First-principles data

compound, case, method, d_min(S-Ru) [Å], d_min(S-Al) [Å], Bader charge on the sulfur solute [e], solute-induced expansion normal to the boundary (relative to the clean boundary) [Å]
S substituting for Al at the Σ3 (112)[1-10] symmetric tilt grain boundary in CsCl-type RuAl, solute coverage of 1.15 nm⁻², r²SCAN, 2.32, 2.84, -0.65, 0.00